Calculated properties

- TiW intermetallic in No. 74: rVV10 density of electronic states g(E) within roughly 0.2 eV on either side of the Fermi level 1.223 states/eV per atom, Fermi velocity averaged over the Fermi surface 3.336 10⁵ m/s
- TlAu$_2$Sb (thallium gold antimonide) in No. 166: LDA density of electronic states g(E) within roughly 0.2 eV on either side of the Fermi level 0.473 states/eV per atom, Fermi velocity averaged over the Fermi surface 9.610 10⁵ m/s
- Nb2V2GeSi in P4mm: PBEsol density of electronic states g(E) within roughly 0.2 eV on either side of the Fermi level 0.519 states/eV per atom
- MoCu$_3$ intermetallic in No. 221, in the unit cell of MoZn$_3$: MN15-L density of electronic states g(E) within roughly 0.2 eV on either side of the Fermi level 0.649 states/eV per atom, Fermi velocity averaged over the Fermi surface 4.262 10⁵ m/s, spin polarization P close to the Fermi level -27.31 %, largest single-site spin moment (m$_{max}$) 2.860 μ_B
- HfRuNiSi$_2$ (hafnium ruthenium nickel silicide) in No. 119: PBEsol density of electronic states g(E) within roughly 0.2 eV on either side of the Fermi level 0.454 states/eV per atom, G$_H$ 95.16 GPa, isotropic Young's modulus in the Voigt–Reuss–Hill (VRH) scheme 246.8 GPa, c$_{11}$ 295.1 GPa, c$_{12}$ 155.8 GPa, c$_{13}$ 143.8 GPa
- PtAgCuAl$_3$ intermetallic in No. 25: HSE06 density of electronic states g(E) within roughly 0.2 eV on either side of the Fermi level 0.313 states/eV per atom
- Ta4Zr2C3 in P31m: TM density of electronic states g(E) within roughly 0.2 eV on either side of the Fermi level 0.760 states/eV per atom
- CdCu$_2$PbS$_2$Te$_2$ in No. 42, under 2 GPa pressure: r²SCAN density of electronic states g(E) within roughly 0.2 eV on either side of the Fermi level 0.261 states/eV per atom
- VNi$_2$Ga intermetallic in No. 123: LDA density of electronic states g(E) within roughly 0.2 eV on either side of the Fermi level 0.912 states/eV per atom, Fermi velocity averaged over the Fermi surface 3.255 10⁵ m/s
- W3Hg in Pm-3n: r²SCAN density of electronic states g(E) within roughly 0.2 eV on either side of the Fermi level 0.348 states/eV per atom
- BaLaCu$_4$ intermetallic in No. 191, in the unit cell of BaLaZn$_4$: HSE12s density of electronic states g(E) within roughly 0.2 eV on either side of the Fermi level 0.605 states/eV per atom
- CoNiIn$_2$ intermetallic in No. 123: LDA density of electronic states g(E) within roughly 0.2 eV on either side of the Fermi level 0.589 states/eV per atom, Fermi velocity averaged over the Fermi surface 4.441 10⁵ m/s, spin polarization P close to the Fermi level -10.77 %, largest single-site spin moment (m$_{max}$) 0.673 μ_B
- In2B2AsBi3 in C2: PBEsol density of electronic states g(E) within roughly 0.2 eV on either side of the Fermi level 0.049 states/eV per atom, G$_H$ 29.78 GPa, isotropic Young's modulus in the Voigt–Reuss–Hill (VRH) scheme 76.39 GPa, Poisson's ratio (Voigt–Reuss–Hill average) 0.283, longitudinal sound speed in the polycrystalline material 3.558 km/s, S-wave velocity of the polycrystalline material 1.958 km/s
- NbV$_2$ intermetallic in No. 227: HSE06 density of electronic states g(E) within roughly 0.2 eV on either side of the Fermi level 1.250 states/eV per atom, c$_{11}$ 204.4 GPa, c$_{12}$ 214.8 GPa, c$_{44}$ 9.84 GPa
- CNTiV in No. 160, under 7.5 GPa pressure: PBEsol density of electronic states g(E) within roughly 0.2 eV on either side of the Fermi level 0.395 states/eV per atom, Fermi velocity averaged over the Fermi surface 4.544 10⁵ m/s
- BaZn$_2$Sn$_3$ intermetallic in No. 191: PBEsol (remark: doubtful) density of electronic states g(E) within roughly 0.2 eV on either side of the Fermi level 0.369 states/eV per atom
- Ti$_4$TaCo$_3$ intermetallic in No. 123: r²SCAN density of electronic states g(E) within roughly 0.2 eV on either side of the Fermi level 0.984 states/eV per atom
- NbZn$_2$Ag intermetallic in No. 123: PBEsol density of electronic states g(E) within roughly 0.2 eV on either side of the Fermi level 0.382 states/eV per atom, Fermi velocity averaged over the Fermi surface 6.084 10⁵ m/s, G$_H$ 52.99 GPa, isotropic Young's modulus in the Voigt–Reuss–Hill (VRH) scheme 140.8 GPa, c$_{11}$ 224.4 GPa, c$_{12}$ 85.54 GPa
- Mo3In in P4/mmm: PBEsol+SOC density of electronic states g(E) within roughly 0.2 eV on either side of the Fermi level 0.683 states/eV per atom, Fermi velocity averaged over the Fermi surface 3.085 10⁵ m/s
- Pd$_2$AgSn intermetallic in No. 225: v2-sregTM density of electronic states g(E) within roughly 0.2 eV on either side of the Fermi level 0.382 states/eV per atom, Fermi velocity averaged over the Fermi surface 9.442 10⁵ m/s
- YCu$_4$Ga intermetallic in No. 65: r²SCAN density of electronic states g(E) within roughly 0.2 eV on either side of the Fermi level 0.444 states/eV per atom, orientationally averaged unscreened plasma frequency 6.198 eV, ⟨ρλ⟩ (orientational average) 9.421 10⁻¹⁶ Ω m²
- CdAl$_2$ intermetallic in No. 225: HSE12+SOC density of electronic states g(E) within roughly 0.2 eV on either side of the Fermi level 0.271 states/eV per atom, Fermi velocity averaged over the Fermi surface 12.51 10⁵ m/s, G$_H$ 8.06 GPa, isotropic Young's modulus in the Voigt–Reuss–Hill (VRH) scheme 23.10 GPa, c$_{11}$ 59.52 GPa, c$_{12}$ 56.82 GPa
- Nb$_2$Ag intermetallic in No. 139: LAK density of electronic states g(E) within roughly 0.2 eV on either side of the Fermi level 0.618 states/eV per atom
- BaMgPtGe$_2$ (barium magnesium platinum germanide) in No. 119: optB88-vdW density of electronic states g(E) within roughly 0.2 eV on either side of the Fermi level 0.420 states/eV per atom